Compound, Symmetry, System, Functional, Remark, Result
Pd4Cu3As, I4/mmm, "neutral As vacancy, 32-atom cell, from the pure elements", DFT (LDA), -, defect formation energy 1.57 eV
Ni₄Cu₃Zn(100) surface, "I4/mmm, #139", 9.9 Å film, DFT-HSE06, "doubtful: the cells may be in different spin or electronic states, so their differences needn't come from the stated change", work function 4.81 eV
Ag₃PS₄, "Pmn2₁, #31", "Se replacing Ag (Se_Ag) (site 1 of 2), 1 in 12", MGGAC, -, net spin moment of the cell 0.998 μB; largest spin moment on one atom 0.308 μB
PdNi₄, "C2/m, #12", -, MEAM (force field), -, shear modulus (Hill average) 76.82 GPa; Young's modulus (Hill average) 202.7 GPa; Poisson's ratio (Hill average) 0.320; longitudinal speed of sound in a polycrystal 5.499 km/s; transverse speed of sound in a polycrystal 2.832 km/s; elastic Debye temperature 414.4 K
V₃N₂, "R3̄c, #167", "neutral N self-interstitial (Nᵢ), 40-atom cell, V-rich", DFT-PBEsol, -, defect formation energy 2.36 eV
Y₆SbP₂S₃, "P1̄, #2", "C replacing S (C_S) (site 2 of 2), 1 in 9", PET-OMAD-S (machine-learned potential), -, substitution energy 3.86 eV
9R-BaRuO₃, -, "Sb replacing Ru (Sb_Ru) (site 1 of 2), 1 in 6", DFT-r2SCAN, -, lattice constant a 5.786 Å; lattice constant c 21.85 Å; mean distance from the doped site to its 6 nearest neighbours 1.997 Å; change in volume per atom 2.583 %
RbScTe2, P63/mmc, "(11-20) surface, 4.3 Å film", GAM, doubtful: it includes the strain energy of another functional's geometry, surface energy 0.09 J/m2